DFT results

HSE06 on r2SCAN+rVV10 geometries run on N-doped monoclinic HfO₂ (P21/c) with N on 3.12% of anion sites and charge-compensating vacancies on 1.56% of O sites, in its most stable orientation for a coherent match to the (111) plane of the polar polymorph under +2% biaxial strain, Hf₃₂O₆₁N₂ supercell (remark: not checked against measurements) finished: computed bandgap energy (counting any defect levels) = 4.77 eV
r2SCAN+rVV10 run on (213̄0)-plane 180° domain wall of wz-CdSe, IDB*, kink density 1 per 2.5 cells, wall displacement via kink migration, εxx = εyy = +3% with z along the polar axis (remark: not checked against measurements; small changes of the gap are unreliable) finished: computed bandgap energy (of a single domain, on the supercell's k-mesh) = 0.96 eV, computed bandgap energy (with the walls, on the supercell's k-mesh) = 0.96 eV, VBM position relative to the single-domain VBM = 0.02 eV, ΔEc relative to a single domain = 0.02 eV
HSE06 on r2SCAN+rVV10 geometries run on Zn/Nb co-substituted wurtzite GaN with cation-site fractions of 4.17% Zn and 2.08% Nb, zero external stress, single Ga₄₅Zn₂NbN₄₈ SQS cell, lowest-lying free (unconstrained) switching path found, 48-f.u. cell finished: computed bandgap energy (at the transition state) = 2.93 eV
HSE06 on r2SCAN+rVV10 geometries run on tetragonal (P42/nmc) Hf0.5Zr0.5O2 with Ti on 6.25% of the cation sites, clamped to the polar phase's (111) plane at +3% biaxial strain, in its own lowest orientation, one quasi-random Hf15Zr15Ti2O64 cell (remark: not checked against measurements; the tetragonal cell is distorted, and is tetragonal only on average) finished: computed bandgap energy (counting any defect levels) = 4.99 eV
r2SCAN meta-GGA run on wurtzite Al₀.₆₇Sc₀.₃₃N doped with Zn on 18.8% of cation sites and charge-compensated by vacancies on 6.25% of the N sites, 0 GPa, Al₂₃Sc₁₆Zn₉N₄₅ quasirandom supercell, single configuration (remark: the same calculation in HSE06 missed its lab check) finished: computed bandgap energy (counting any defect levels) = 1.50 eV
r2SCAN+rVV10 run on (213̄0)-plane 180° domain wall of wz-ZnO, IDB*, kink density 1 per 2.5 cells, wall displacement via kink migration, εxx = εyy = -1% with z along the polar axis (remark: not checked against measurements; small changes of the gap are unreliable) finished: computed bandgap energy (of a single domain, on the supercell's k-mesh) = 1.20 eV, computed bandgap energy (with the walls, on the supercell's k-mesh) = 1.20 eV, VBM position relative to the single-domain VBM = 0.03 eV, ΔEc relative to a single domain = 0.03 eV
r2SCAN+rVV10 run on P21/c monoclinic phase of HfO₂ with Al dopants at 6.25% of cation sites and charge-neutralizing O vacancies at 1.56% of sites, epitaxially strained to the (001) plane of the polar phase at +1% biaxial strain, in its own lowest-energy orientation, single Hf₃₀Al₂O₆₃ SQS (remark: not checked against measurements) finished: computed bandgap energy (counting any defect levels) = 4.49 eV
r2SCAN+rVV10 run on Ruddlesden–Popper (RP) compound Sr₂ZrO₄, (001) film, ε_biaxial = -2%, SG Pbca (remark: not checked against measurements) finished: computed bandgap energy = 4.39 eV
HSE06 hybrid DFT run on tetragonal (P42/nmc) ZrO2 with Y on 9.38% of the cation sites and V on 9.38% of the cation sites, stress-free, one quasi-random Zr26Y3V3O64 cell (remark: not checked against measurements) finished: computed bandgap energy (counting any defect levels) = 3.94 eV
HSE06 on r2SCAN+rVV10 geometries run on Li+Nb co-substituted rocksalt GaN (cation-site fractions: 12.5% Li, 12.5% Nb), 0 GPa, Ga₃₆Li₆Nb₆N₄₈ quasirandom supercell, single configuration (remark: this method missed its lab check) finished: computed bandgap energy (counting any defect levels) = 2.37 eV
HSE06 on r2SCAN+rVV10 geometries run on P21/c monoclinic phase of ZrO₂ with La dopants at 12.5% of cation sites and charge-neutralizing O vacancies at 3.12% of sites, epitaxially strained to the (001) plane of the polar phase at -2% biaxial strain, in its own lowest-energy orientation, single Zr₂₈La₄O₆₂ SQS (remark: not checked against measurements) finished: computed bandgap energy (counting any defect levels) = 5.19 eV
DFT-LDA run on polar orthorhombic (Pca21) ZrO2 with Gd on 6.25% of the cation sites and compensating vacancies on 1.56% of the O sites, clamped to the polar phase's (111) plane at +1% biaxial strain, in its own lowest orientation, one quasi-random Zr30Gd2O63 cell (remark: not checked against measurements; 4f levels left out) finished: computed bandgap energy (counting any defect levels) = 3.53 eV